DFT results

PbSeSn4Te4 in I4mm, no. 107
functional: AM05
theoretical energy band gap: 0.0 eV

ordered Pt3Si0.5Ge1.5 in C2/m, no. 12
functional: DFT-HSE06
density of electronic states g(E) within roughly 0.2 eV on either side of the Fermi level: 0.297 states/eV per atom

AlPt6Ti in P4/mmm, no. 123, lattice fixed to that of MgTiPt6
functional: DFT-PBEsol
density of electronic states g(E) within roughly 0.2 eV on either side of the Fermi level: 0.505 states/eV per atom

Ga4Mn in Im-3m, no. 229, biaxially strained by +1% in the (111) plane
functional: rMS-RPBEl
net spin moment: 0.0 μB/atom

In2Rh2Sn in P-3m1, no. 164, biaxially strained by +3% in the (0001) plane
functional: optB86b-vdW
density of electronic states g(E) within roughly 0.2 eV on either side of the Fermi level: 0.544 states/eV per atom
elastic strain energy: 22.68 meV per atom
mean biaxial stress (tension positive): 6.138 GPa

Au3Ta in P-6m2, no. 187
functional: DFT-r2SCAN
ρ(300 K): 16 micro-ohm cm

CrB-type CoY
functional: r2SCAN+rVV10
theoretical energy band gap: 0.0 eV

ordered Cd0.75Zn0.25Te in R3m, no. 160
functional: r2SCAN+D4
theoretical energy band gap: 1.1 eV

CSiGe2 in Pmm2
functional: GAM
mean atomic volume: 16 Å³/atom

Ge3S2Se4 in P-3m1
functional: r2SCAN+D3(BJ)
remark: doubtful: the gap is so narrow that the bands may be crossed or inverted
theoretical smallest valence-to-conduction band gap at the same k-point: 0.640 eV

ordered Sn0.25Ge0.75Se0.25Te0.75 in Pm, no. 6
functional: rVV10
reciprocal of the direction-averaged inverse hole effective mass: 0.267 m₀
Hill-averaged shear modulus GH: 12.00 GPa
Hill-averaged Young's modulus: 30.87 GPa
Poisson's ratio νH in the Hill approximation: 0.286

CoFeLaP2 in I-4m2, no. 119
functional: DFT-HSE06
theoretical energy band gap: 0.0 eV

CuO6Sn2Zn in R3, no. 146
functional: DFT-HSE06
remark: doubtful: the cell's symmetry or starting geometry may have kept it from a lower structure
theoretical energy band gap: 0.0 eV

Se8Si2TaY in I-4m2, no. 119
functional: DFT-r2SCAN
ΔHf: -0.7 eV atom⁻¹

ordered Cd0.2Hg0.4Zn0.4Se in R3m, no. 160
functional: PET-OMAD-S (machine-learned potential)
ΔHf: -0.4 eV atom⁻¹

Li2AgBiBr6 in R3, +1% biaxial strain in the (0001) plane
functional: DFT-r2SCAN
mean atomic volume: 28 Å³/atom

ordered Mg0.2Zn0.8Se in R3m, no. 160
functional: DFT-r2SCAN
mean atomic volume: 23 Å³/atom

ordered Ba0.5Ca0.5PtN in P-4m2, no. 115
functional: DFT-PBEsol
Poisson's ratio νH in the Hill approximation: 0.305
longitudinal sound velocity vl (polycrystalline): 4.446 km s⁻¹
transverse sound velocity vt of the polycrystalline aggregate: 2.354 km s⁻¹
elastic Debye temperature θD: 297.2 K

CuLaS3Sn in P21/m, no. 11
functional: SevenNet-l3i5 (machine-learned potential)
remark: doubtful: it relaxed to a cell whose proportions differ from the given one's by over 8%
ΔHf: -1.1 eV atom⁻¹

ScGe2NbO6 in Amm2
functional: DFT-r2SCAN
average electron effective mass: 1.08 m₀

Hf3SnO8 in P-43m
functional: DFT-PBEsol
Hill-averaged shear modulus GH: 58.22 GPa
Hill-averaged Young's modulus: 161.6 GPa
elastic modulus C11: 390.5 GPa
elastic modulus C12: 163.1 GPa
elastic modulus C44: 35.91 GPa

K2MgS4Zr in P2/m, no. 10
functional: DFT-r2SCAN
average electron effective mass: 0.62 m₀

Mg3Pb4S7 in R-3m, +2.25% uniaxial strain along [0001]
functional: PET-MAD-S 1.6 (machine-learned potential)
mean atomic volume: 23 Å³/atom

tetrataenite (FeNi)
functional: vdW-DF2
remark: without LO-TO splitting
highest-frequency Γ mode without LO–TO splitting: 256 cm⁻¹

C6Si5Ti in P3m1, no. 156
functional: DFT-PBEsol
reciprocal of the direction-averaged inverse hole effective mass: 0.799 m₀
Hill-averaged shear modulus GH: 106.5 GPa
Hill-averaged Young's modulus: 273.3 GPa
elastic modulus C11: 435.8 GPa
elastic modulus C12: 113.2 GPa

FrCsAgScCl6 in F-43m
functional: PBEsol+SOC
lowest q = 0 optical phonon frequency ν_opt (minus sign if imaginary): 43.49 cm⁻¹

ordered Zr0.5Ti0.5Si in Amm2, no. 38
functional: DFT-PBEsol
lowest q = 0 optical phonon frequency ν_opt (minus sign if imaginary): 176.3 cm⁻¹
EPC constant λ: 0.147
electron mean free path λ (300 K): 17.21 nm

PdPt5 in C2/m, no. 12
functional: DFT-r2SCAN
density of electronic states g(E) within roughly 0.2 eV on either side of the Fermi level: 1.749 states/eV per atom

MgSeTe2Zn2 in Imm2, no. 44
functional: PET-OMAD-S+D3(BJ) (machine-learned potential)
directionally averaged lattice thermal conductivity κL at 300 K: 8.343 W/m-K
directionally averaged lattice thermal conductivity at 300 K without isotope scattering: 8.568 W/m-K

BiLaLi2S3Se in Pm, no. 6
functional: DFT-r2SCAN
reciprocal of the direction-averaged inverse hole effective mass: 0.446 m₀
highest Γ-point phonon frequency of the simulation cell: 279.1 cm⁻¹
formation energy referenced to the P2/m phases of Li2LaBiSe4 and Li2LaBiS4: 7.566 meV per atom

R-Nb2O5 in C2/m
functional: PET-OMat-S (machine-learned potential)
remark: without LO-TO splitting
highest-frequency Γ mode without LO–TO splitting: 791 cm⁻¹
experimental value: highest zone-centre phonon = 995 cm⁻¹ (N, 298 K)

GaTi3 in Pm-3n, no. 223
functional: DFT-PBEsol
EPC constant λ: 0.627
electron mean free path λ (300 K): 2.179 nm